Simulation summary

Within DFT-r2SCAN, trigonal BiCo$_{2}$O$_{6}$ (P-31m) is found to have a G-modulus of 87 GPa and a Young's modulus E of 213 GPa.
monoclinic B$_{2}$Mg$_{4}$Sn (Cm) was studied in DFT-r2SCAN, where its average volume per atom equals 16.7 Å³/atom.
zinc-blende GeC (F-43m) was studied in r2SCAN+rVV10, where its calculated band-gap energy equals 1.85 eV.
monoclinic MgMo$_{2}$Se$_{6}$W (C2/m) was studied in r2SCAN+rVV10, where its calculated lowest direct bandgap equals 0.80 eV.
Within DFT-r2SCAN, monoclinic Al$_{2}$BN$_{3}$ (P2$_{1}$) is found to have a density of 3.11 g/cm^3, an E$_{hull}$ (compound itself excluded from the hull) of 111 meV per atom and a cohesive energy of the solid of 6.06 eV atom⁻¹.
Within r2SCAN+rVV10, triclinic BiO$_{2}$Sc (P-1) is found to have a ΔH$_{f}$ of -2.62 eV atom⁻¹.
tetragonal Mn$_{5}$Nb$_{2}$Ti$_{3}$ (P4/nmm) was studied in DFT-r2SCAN, where its ΔH$_{f}$ equals -0.07 eV atom⁻¹.
Within r2SCAN+U, VSi2B2O8 (P-3) is found to have a G-modulus of 92 GPa and a Young's modulus E of 233 GPa.
tetragonal Co$_{2}$ScSn (P4/mmm) was studied in DFT-r2SCAN, where its G-modulus equals 85 GPa and its Young's modulus E equals 209 GPa.
Sr3V2MoGe3 (P21/m) was studied in DFT-r2SCAN, where its ΔH$_{f}$ equals -0.47 eV atom⁻¹.
Within SCAN, monoclinic AlCsSe$_{2}$ (C2/c) is found to have a magnetic moment of 0.00 μB/atom.
tetragonal Co$_{8}$Sn (I4/mmm) (element: Sn) was studied in r2SCAN, calibrated, where its tin-119 chemical isomer shift equals 1.39 mm/s.
rhombohedral CoMnO$_{3}$(10-17) (R-3) was studied in DFT-r2SCAN, where its surface energy σ equals 1.19 J/m^2.
tetragonal ordered GaSb$_{0.5}$As$_{0.5}$(102) (I-42d) was studied in r2SCAN+rVV10, where its surface energy σ equals 0.75 J/m^2.
monoclinic SrSc$_{2}$O$_{4}$ (strontium scandate) (P2$_{1}$/m) was studied in DFT-r2SCAN, where its calculated lowest direct bandgap equals 4.43 eV.
Within DFT-r2SCAN, the (013) surface of MnPdPt (Pnma) is found to have a surface energy σ of 1.68 J/m^2.
Within r2SCAN+rVV10, rhombohedral Mo$_{3}$N$_{5}$SiSn (R-3m) is found to have a ΔH$_{f}$ of -0.61 eV atom⁻¹.
orthorhombic Fe$_{6}$Ga$_{6}$Lu (Immm) was studied in DFT-r2SCAN, where its bulk modulus equals 134 GPa.
V7CrGa4N4 (P63mc) was studied in DFT-PBEsol, where its density equals 6.84 g/cm^3, its E$_{hull}$ (compound itself excluded from the hull) equals 16 meV per atom and its electronic DOS g(E$_{F}$) equals 0.83 per eV per atom.
rhombohedral C$_{15}$FeNTi$_{15}$ (R-3m) was studied in DFT-r2SCAN, where its average volume per atom equals 10.0 Å³/atom.
Ni2MoO6 (P-3) was studied in r2SCAN+U, where its ΔH$_{f}$ equals -1.39 eV atom⁻¹.
Within DFT-r2SCAN, ScCrCAs (P63mc) is found to have a calculated band-gap energy of 0.00 eV.
The (010) surface of LiZr10CoPd10Pb10 (C222) was studied in DFT-PBEsol, where its surface energy σ equals 1.37 J/m^2.
orthorhombic CMg$_{4}$N$_{4}$(102) (Pnma) was studied in DFT-r2SCAN, where its surface energy σ equals 1.30 J/m^2.
monoclinic Ir$_{2}$O$_{6}$Si (P2$_{1}$) was studied in DFT-r2SCAN (remark: the magnetic order is undecided), where its largest local moment equals 0.34 Bohr magnetons, its saturation magnetization equals 0.06 T, its absolute DOS spin polarization at E$_{F}$ equals 7 % and its magnetic energy difference ΔE = E$_{other}$ − E$_{FM}$ (lowest-energy other order) equals 3 meV per magnetic atom.
hexagonal Fe$_{9}$GaLu$_{2}$ (P-6m2) was studied in DFT-r2SCAN, where its density equals 8.71 g/cm^3, its E$_{hull}$ (compound itself excluded from the hull) equals 81 meV per atom, its cohesive energy of the solid equals 4.52 eV atom⁻¹ and its electronic DOS g(E$_{F}$) equals 0.50 per eV per atom.
Within DFT-r2SCAN, orthorhombic Cu$_{2}$P$_{2}$O$_{7}$ (copper(II) diphosphate) (Fdd2) is found to have a ΔH$_{f}$ of -1.80 eV atom⁻¹.
monoclinic Ag$_{2}$O$_{6}$SnTi (P2/m) was studied in r2SCAN+rVV10, where its average volume per atom equals 12.3 Å³/atom.
Within r2SCAN+U+rVV10, MoF4 (P63/m) is found to have a largest local moment of 0.98 Bohr magnetons, a saturation magnetization of 0.00 T and a magnetic energy difference ΔE = E$_{other}$ − E$_{FM}$ (lowest-energy other order) of -42 meV per magnetic atom.
Ti2Fe2GaC3 (P63/mmc) was studied in DFT-r2SCAN, where its average volume per atom equals 10.4 Å³/atom.
monoclinic Fe$_{6}$Mn$_{3}$Ni$_{14}$O$_{40}$Si$_{7}$ (Cm) was studied in DFT-r2SCAN, where its bulk modulus equals 205 GPa.
Within r2SCAN+rVV10, triclinic Au$_{2}$O$_{3}$Sb (P-1) is found to have an average volume per atom of 13.5 Å³/atom.